- 4H-zinc monoselenide, electrons in the conduction band: r2SCAN+SOC thermopower S with 1e+18 carriers/cm³ at 300 K -234 μV K⁻¹, thermopower S with 1e+19 carriers/cm³ at 300 K -82 μV K⁻¹, thermopower S with 1e+20 carriers/cm³ at 300 K -22 μV K⁻¹
- La6Al2GeS14 in P3, electrons: r2SCAN+SOC thermopower S with 1e+18 carriers/cm³ at 300 K -677 μV K⁻¹, thermopower S with 1e+19 carriers/cm³ at 300 K -479 μV K⁻¹, thermopower S with 1e+20 carriers/cm³ at 300 K -280 μV K⁻¹, thermopower S with 1e+21 carriers/cm³ at 300 K -82 μV K⁻¹
- Bi$_2$ZnTiO$_6$ (bismuth zinc titanate) in No. 8, electrons in the conduction band: r2SCAN+SOC thermopower S with 1e+18 carriers/cm³ at 300 K -413 μV K⁻¹, thermopower S with 1e+19 carriers/cm³ at 300 K -220 μV K⁻¹, thermopower S with 1e+20 carriers/cm³ at 300 K -67 μV K⁻¹, thermopower S with 1e+21 carriers/cm³ at 300 K -49 μV K⁻¹
- Ge$_5$Te$_4$Se in No. 139, electrons in the conduction band: HSE06+SOC thermopower S with 1e+18 carriers/cm³ at 300 K -420 μV K⁻¹, thermopower S with 1e+19 carriers/cm³ at 300 K -248 μV K⁻¹, thermopower S with 1e+20 carriers/cm³ at 300 K -120 μV K⁻¹, thermopower S with 1e+21 carriers/cm³ at 300 K -56 μV K⁻¹